formula & space group & functional & theoretical band gap [eV] \\
\hline
Be$_{4}$Si$_{2}$BPN$_{8}$ & No. 1 & r²SCAN & 5.41 \\